DFT results

At the r2SCAN meta-GGA level, Al2 Ga2 Ir3 Pt1 Zr4 (space group Imm2) (remark: doubtful: the cell and its end members may not have kept one structure) shows an energy relative to the composition-weighted average of Zr2Pt2GaAl and Zr2Ir2GaAl in their P-6m2 forms of -28.10 meV/atom.